Computed values

## ordered Sn₀.₁₂₅Si₀.₃₇₅Ge₀.₅ [Cc]
MACE-MPA-0 (machine-learned potential) results
E − E(Cm order, 42% unlike pairs): -3.128 meV per atom